DFT results

ScGe2SbS5 [P3m1] by LDA -> calculated energy gap 0.5 eV
orthorhombic KYSn2O6 [Amm2, no. 38], Amm2 starting geometry by PBEsol -> calculated lowest direct bandgap 2.321 eV
TiTaMoAl9 [Fmm2] by revTPSS -> V/N 15 Å³/atom
monoclinic Ru4PdNi3Si4 [Pm, no. 6] by LAK (remark: doubtful: it includes the strain energy of another functional's geometry) -> ΔEf -0.4 eV/atom
monoclinic W3Ge2Si4 [Cm, no. 8], under 8 GPa pressure by r2SCAN -> unit cell dimension a 8.480 Å, lattice parameter b 3.210 Å, c lattice constant 9.642 Å, volumetric mass density 11.06 g/cm3, nearest-neighbor distance averaged over all atoms 2.583 Å, shortest bond length from Si to its first coordination sphere 2.564 Å
tetragonal CaPbTe2 [P4/mmm, no. 123] by PBE -> lowest optical phonon frequency at Γ (imaginary shown as negative) 30.99 1/cm
4H-SiC, (0001) in-plane biaxial strain of +3%, no out-of-plane cell relaxation by GFN1-xTB (tight binding) -> harmonic mean of the directional hole effective masses 0.765 m_e, energy relative to the unstrained structure 31.00 meV/atom, avg. in-plane stress (+ = tension) 13.74 GPa [experiment: unstrained SiC (4H, P63mc): hole mass = 1 m_e (density-of-states)]
monoclinic Mg3CdO4 [Cm, no. 8], under 4 GPa pressure by PBEsol -> electron effective mass m* 0.30 m_e